[Boltzmann equation in PET-MAD, on a structure that the potential relaxed and DFT didn't] AgBaCuSiTe4 (P31), temperature: 300: relative coherence contribution to the lattice thermal conductivity at room temperature (BTE, machine-learned potential) = 26.15 %, fractional four-phonon scattering rate Γ4/Γ_tot of heat-carrying phonons at room temperature from the Boltzmann transport equation (BTE) using an ML interatomic potential = 11.7 %, cutoff MFP giving half of the total lattice thermal conductivity at room temperature by the BTE with a machine-learned force field = 34.6 nm, a-axis lattice thermal conductivity at room temperature (BTE, machine-learned potential) = 0.59 W m-1 K-1, κ_lat along the b axis at room temperature from the phonon Boltzmann equation with a machine-learned potential = 0.59 W m-1 K-1, κL along c at room temperature (MLIP-BTE) = 0.58 W m-1 K-1
[Boltzmann equation in PET-MAD, on a structure that the potential relaxed and DFT didn't] MgZnSeS (P3m1), temperature: 300: relative coherence contribution to the lattice thermal conductivity at room temperature (BTE, machine-learned potential) = 0.72 %, fractional four-phonon scattering rate Γ4/Γ_tot of heat-carrying phonons at room temperature from the Boltzmann transport equation (BTE) using an ML interatomic potential = 10.1 %, cutoff MFP giving half of the total lattice thermal conductivity at room temperature by the BTE with a machine-learned force field = 77.3 nm, a-axis lattice thermal conductivity at room temperature (BTE, machine-learned potential) = 17.77 W m-1 K-1, κ_lat along the b axis at room temperature from the phonon Boltzmann equation with a machine-learned potential = 17.77 W m-1 K-1, κL along c at room temperature (MLIP-BTE) = 8.28 W m-1 K-1
[Boltzmann equation in PET-MAD, on a structure that the potential relaxed and DFT didn't] CuZnAuSiTe4 (I-4), temperature: 300: relative coherence contribution to the lattice thermal conductivity at room temperature (BTE, machine-learned potential) = 11.12 %, fractional four-phonon scattering rate Γ4/Γ_tot of heat-carrying phonons at room temperature from the Boltzmann transport equation (BTE) using an ML interatomic potential = 24.3 %, cutoff MFP giving half of the total lattice thermal conductivity at room temperature by the BTE with a machine-learned force field = 10.8 nm, a-axis lattice thermal conductivity at room temperature (BTE, machine-learned potential) = 1.02 W m-1 K-1, κ_lat along the b axis at room temperature from the phonon Boltzmann equation with a machine-learned potential = 1.02 W m-1 K-1, κL along c at room temperature (MLIP-BTE) = 0.81 W m-1 K-1
[Boltzmann equation in PET-MAD, on a structure that the potential relaxed and DFT didn't] RaMg2P2 (P-3m1), temperature: 300: relative coherence contribution to the lattice thermal conductivity at room temperature (BTE, machine-learned potential) = 1.82 %, fractional four-phonon scattering rate Γ4/Γ_tot of heat-carrying phonons at room temperature from the Boltzmann transport equation (BTE) using an ML interatomic potential = 12.1 %, cutoff MFP giving half of the total lattice thermal conductivity at room temperature by the BTE with a machine-learned force field = 12.0 nm, a-axis lattice thermal conductivity at room temperature (BTE, machine-learned potential) = 5.07 W m-1 K-1, κ_lat along the b axis at room temperature from the phonon Boltzmann equation with a machine-learned potential = 5.07 W m-1 K-1, κL along c at room temperature (MLIP-BTE) = 2.47 W m-1 K-1